We ran r2SCAN+rVV10 on tetragonal magnesium gallium selenide [P4̄2m] and found that its formation energy per atom is -0.9 eV/atom.

When TiPdPt4 [Cmmm] is calculated with r2SCAN, the imaginary part of the interband dielectric function at 3 eV is 21 and the imaginary part of the interband dielectric function at 5 eV is 5.7.

We ran r2SCAN on Nb3Fe4B7 [Cmcm] and found that its bare plasma frequency ωpl is 2.22 eV, its rms Fermi velocity ⟨v_F²⟩^(1/2) is 2.45 ×10⁵ m/s, its interconnect figure of merit ρλ is 26.5 ×10⁻¹⁶ Ω m², its minimum plasma energy ħω_p is 1.91 eV, its highest plasma frequency ωp in any direction is 2.47 eV and its resistivity scaling figure of merit ρλ for the best axis is 21.9 ×10⁻¹⁶ Ω m².

When Ti2Ni2Rh2GaAl [P-4m2] is calculated with r2SCAN, the wavelength at the reflectance minimum is 440 nm and the reflectivity at the dip wavelength is 50 %.

When orthorhombic RbBa₂SbO₅ [Immm] is calculated with r2SCAN, the minimum antimony–oxygen bond distance d_min is 2.00 Å, the minimum barium–oxygen bond distance d_min is 2.61 Å and the minimum rubidium–oxygen bond distance d_min is 3.15 Å.

When rhombohedral Rb₃VO₃S [R3c] is calculated with r2SCAN+rVV10, the energy above the convex hull is 22 meV/atom, the atomization energy per atom is 4.55 eV/atom and the mass density is 3.39 g/cm3.

We ran r2SCAN on monoclinic SrCu₃Sb₂ [C2/m] and found that its Fermi-level DOS including spin-orbit effects is 0.24 per eV per atom.

We ran r2SCAN on Mg2Pd5 [C2/c] and found that its average Bader volume per Mg atom is 5.5 Å³ and its average Bader volume per Pd atom is 19.2 Å³.